Simulation summary

MgGeO3 ilmenite by PET-OMat-S (machine-learned potential) → average κL at 300 K 12.36 W/(m K), lattice thermal conductivity perpendicular to the c axis at 300 K 13.26 W/(m K), κph ∥ c at 300 K 10.58 W/(m K), Tr(κL)/3 at 300 K with zero isotopic mass variance 12.66 W/(m K)